| compound | system | method | remark | result |
|---|---|---|---|---|
| gas-phase reaction Zn(C2H5)Cl → ZnHCl + C2H4 | - | r2SCAN+rVV10//PBE0-D3(BJ) | not checked against measurements | enthalpy of reaction at 298 K 115.1 kJ mol⁻¹ |
| gas-phase reaction CH3NHCH2CH2N(CH3)CH3 → CH3NHCH2CH2NCH3 + CH3 | - | optB88-vdW//PBE0-D3(BJ) | not checked against measurements | enthalpy of reaction at 298 K 299.5 kJ mol⁻¹ |
| gas-phase oxidative addition Ir(EtCp) + CH4 → IrH(EtCp)(CH3) | - | PBE0-D3(BJ)//ωB97X-D3(BJ) | the same calculation in ωB97M-V missed its lab check on transition metals' reaction enthalpies; strong spin-orbit coupling is left out | ΔH_rxn at 298 K -216.4 kJ mol⁻¹ |
| gas-phase reaction HF → F + H | - | ωB97M-V//PBE0-D3(BJ) | not checked against measurements | enthalpy of reaction at 298 K 562.2 kJ mol⁻¹ |
| the gas-phase reaction Mo(NEtMe)4 → MoH(NEtMe)3 + MeN=CHMe | - | PBE0-D3(BJ) | not checked against measurements; a ground state's spin is unsure | enthalpy of reaction at 298 K 154.6 kJ mol⁻¹; ΔS(298 K, 1 bar) for the reaction 215 J/(mol K) |
| gas-phase reaction SiO → O + Si | - | optB88-vdW//PBE0-D3(BJ) | not checked against measurements | enthalpy of reaction at 298 K 815.9 kJ mol⁻¹ |
| the gas-phase ligand exchange MoO2Br2 + BH3 → MoH(O)2Br + BH2Br | - | PBE0-D3(BJ)//ωB97X-D3(BJ) | not checked against measurements | ΔH_rxn at 298 K 44.3 kJ mol⁻¹ |
| gas-phase ligand-exchange reaction IrF₆ + SiH₂I₂ → IrF₅I + SiH₂FI | - | r2SCAN-D4//ωB97X-D3(BJ) | not checked against measurements; strong spin-orbit coupling is left out | ΔH_rxn at 298 K -121.8 kJ mol⁻¹ |
| gas-phase oxidative addition Mo(CH2CHCH2)Cp(CO) + CH3CH2I → Mo(CH2CHCH2)(C2H5)CpI(CO) | - | PW6B95-D3(BJ)//ωB97X-D3(BJ) | the same calculation in ωB97M-V missed its lab check on transition metals' reaction enthalpies | ΔH_rxn at 298 K -107.9 kJ mol⁻¹ |
| formation of MoH(SiH₃)(CO)₅ from Mo(CO)₅ and SiH₄ by gas-phase oxidative addition | - | ωB97M-V//ωB97X-D3(BJ) | this method missed its lab check on transition metals' reaction enthalpies; a species has a lower, rearranged form | ΔH_rxn at 298 K -30.6 kJ mol⁻¹; reaction Gibbs free energy (T = 100 °C, p = 1 bar) 17.9 kJ mol⁻¹; reaction Gibbs free energy (T = 200 °C, p = 1 bar) 31.0 kJ mol⁻¹; reaction Gibbs free energy (T = 300 °C, p = 1 bar) 44.0 kJ mol⁻¹; reaction Gibbs free energy (T = 400 °C, p = 1 bar) 56.7 kJ mol⁻¹ |
| gas-phase reaction MoOF3 + SiH4 → Mo(O)HF2 + SiH3F | - | ωB97M(2)//PBE0-D3(BJ) | not checked against measurements | enthalpy of reaction at 298 K -40.9 kJ mol⁻¹ |
| gas-phase reaction Sn(dmamp)2 + H2O → Sn(OH)(dmamp) + Hdmamp | dmamp: 1-dimethylamino-2-methyl-2-propoxo | ωB97M-V//PBE0-D3(BJ) | not checked against measurements | enthalpy of reaction at 298 K 37.1 kJ mol⁻¹; Gibbs free energy of reaction at 298 K and 1 bar 20 kJ mol⁻¹; Gibbs free energy of reaction at 500 K and 1 bar 7 kJ mol⁻¹; Gibbs free energy of reaction at 700 K and 1 bar -6 kJ mol⁻¹ |
| gas-phase reaction B(NHMe)3 → BH(NHMe)2 + HN=CH2 | - | PBE0-D3(BJ) | not checked against measurements | enthalpy of reaction at 298 K 188.3 kJ mol⁻¹; ΔS(298 K, 1 bar) for the reaction 168 J/(mol K) |
| gas-phase reaction SiMe2(NMe2)2 + HF → SiMeF(NMe2)2 + CH4 | - | PBE0-D3(BJ) | - | enthalpy of reaction at 298 K -156.1 kJ mol⁻¹; ΔS(298 K, 1 bar) for the reaction 2 J/(mol K) |
| gas-phase reaction SiCl3(CH2CH2CH3) + cyclo[NHSiH2NHSiH2] → SiCl2(CH2CH2CH3)(cyclo[NSiH2NHSiH2]) + HCl | second reactant: a molecular model of a silazane ring of two Si; surface modeled: silicon nitride | PBE0-D3(BJ)//ωB97X-D3(BJ) | not checked against measurements; a structure keeps a stray imaginary mode | ΔH_rxn at 298 K -0.6 kJ mol⁻¹ |
| the gas-phase reaction Rh(iPr-amd)(chd) + H2 → RhH(chd) + HiPr-amd | chd: 1,3-cyclohexadiene, iPr-amd: N,N'-diisopropylacetamidinato | r2SCAN-D4//PBE0-D3(BJ) | not checked against measurements | enthalpy of reaction at 298 K 153.1 kJ mol⁻¹ |
| gas-phase reaction Al(OMe)3 + H2S → Al(OMe)2(SH) + MeOH | - | PBE0-D3(BJ) | not checked against measurements | enthalpy of reaction at 298 K 13.9 kJ mol⁻¹; ΔS(298 K, 1 bar) for the reaction 19 J/(mol K) |
| the gas-phase reaction Si2H6 + H2O → SiH2(SiH3)(OH) + H2 | - | PBE0-D3(BJ) | - | enthalpy of reaction at 298 K -55.1 kJ mol⁻¹; ΔS(298 K, 1 bar) for the reaction -12 J/(mol K) |
| gas-phase reaction NbF4 → NbF3 + F | - | CCSD(T)//PBE0-D3(BJ) | not checked against measurements; a ground state's spin is unsure | enthalpy of reaction at 298 K 549.8 kJ mol⁻¹ |
| gas-phase reaction Ti(NEt2)4 + H2 → TiH(NEt2)3 + HNEt2 | - | PBE0-D3(BJ) | not checked against measurements | enthalpy of reaction at 298 K 71.7 kJ mol⁻¹; ΔS(298 K, 1 bar) for the reaction 70 J/(mol K) |
| gas-phase reaction AsH2(NMe2) → AsH3 + MeN=CH2 | - | r2SCAN-D4//PBE0-D3(BJ) | not checked against measurements | enthalpy of reaction at 298 K 62.0 kJ mol⁻¹ |
| the gas-phase protolysis Rh(acac)(cod) + CH3OH → Rh(CH3O)(cod) + Hacac | Hacac: acetylacetone (enol), acac: acetylacetonate, cod: 1,5-cyclooctadiene | ωB97M-V//ωB97X-D3(BJ) | this method missed its lab check on transition metals' reaction enthalpies | ΔH_rxn at 298 K 134.0 kJ mol⁻¹; reaction Gibbs free energy (T = 100 °C, p = 1 bar) 124.3 kJ mol⁻¹; reaction Gibbs free energy (T = 200 °C, p = 1 bar) 121.4 kJ mol⁻¹; reaction Gibbs free energy (T = 300 °C, p = 1 bar) 118.3 kJ mol⁻¹; reaction Gibbs free energy (T = 400 °C, p = 1 bar) 115.3 kJ mol⁻¹ |
| gas-phase reaction Ru(dmpd)2 + Si(NH2)4 → Ru(NHSi(NH2)3)(dmpd) + Hdmpd | second reactant: a molecular model of an amino group; surface modeled: silicon nitride; Hdmpd: 2,4-dimethyl-1,3-pentadiene, dmpd: 2,4-dimethylpentadienyl | PW6B95-D3(BJ)//ωB97X-D3(BJ) | not checked against measurements; the new group bends back onto the metal, which a surface may not allow | ΔH_rxn at 298 K 87.5 kJ mol⁻¹ |
| gas-phase reaction CoCp(CO)2 + SiH(NH2)3 → CoH(CO)2 + Si(NH2)3(cyclo[CHCHCHCHCH]) | second reactant: a molecular model of a hydride on nitride; surface modeled: silicon nitride | CCSD(T)//ωB97X-D3(BJ) | not checked against measurements | ΔH_rxn at 298 K 266.7 kJ mol⁻¹ |
| gas-phase ligand-exchange reaction TiBr₄ + AlH(CH₃)₂ → TiHBr₃ + Al(CH₃)₂Br | - | ωB97M-V//ωB97X-D3(BJ) | not checked against measurements | ΔH_rxn at 298 K -9.9 kJ mol⁻¹; reaction Gibbs free energy (T = 100 °C, p = 1 bar) -17.7 kJ mol⁻¹; reaction Gibbs free energy (T = 200 °C, p = 1 bar) -20.2 kJ mol⁻¹; reaction Gibbs free energy (T = 300 °C, p = 1 bar) -22.8 kJ mol⁻¹; reaction Gibbs free energy (T = 400 °C, p = 1 bar) -25.4 kJ mol⁻¹ |
| protonolysis reaction Ir(CH₂CHCH₂)(CO)₃(g) + N₂H₄(g) → Ir(NH₂NH)(CO)₃(g) + CH₃CHCH₂(g) | - | ωB97M-V//ωB97X-D3(BJ) | this method missed its lab check on transition metals' reaction enthalpies | ΔH_rxn at 298 K 27.1 kJ mol⁻¹; reaction Gibbs free energy (T = 100 °C, p = 1 bar) 15.7 kJ mol⁻¹; reaction Gibbs free energy (T = 200 °C, p = 1 bar) 12.5 kJ mol⁻¹; reaction Gibbs free energy (T = 300 °C, p = 1 bar) 9.2 kJ mol⁻¹; reaction Gibbs free energy (T = 400 °C, p = 1 bar) 5.9 kJ mol⁻¹ |
| gas-phase reaction In(OiPr)3 → In(OH)(OiPr)2 + propene | - | CCSD(T)//PBE0-D3(BJ) | not checked against measurements | enthalpy of reaction at 298 K 61.5 kJ mol⁻¹ |
| the gas-phase reaction ReO3(OtBu) → ReO3(OH) + Me2C=CH2 | - | r2SCAN-D4//PBE0-D3(BJ) | not checked against measurements | enthalpy of reaction at 298 K 91.5 kJ mol⁻¹ |
| gas-phase reaction Al(Me-amd)I2 → Al(Me-amd)I + I | Me-amd: N,N'-dimethylacetamidinate | optB88-vdW//PBE0-D3(BJ) | not checked against measurements | enthalpy of reaction at 298 K 338.4 kJ mol⁻¹ |
| protonolysis reaction SiBr₄(g) + CH₃OH(g) → SiBr₃OCH₃(g) + HBr(g) | - | PW6B95-D3(BJ)//ωB97X-D3(BJ) | - | ΔH_rxn at 298 K -31.7 kJ mol⁻¹ |
| gas-phase reaction Al(CH3)BrCl → Al(CH3)Cl + Br | - | rev-vdW-DF2//PBE0-D3(BJ) | not checked against measurements | enthalpy of reaction at 298 K 407.2 kJ mol⁻¹ |
| gas-phase reaction WOBr → WO + Br | - | rev-vdW-DF2//PBE0-D3(BJ) | not checked against measurements; spin-orbit coupling is treated only roughly; a ground state's spin is unsure | enthalpy of reaction at 298 K 373.5 kJ mol⁻¹ |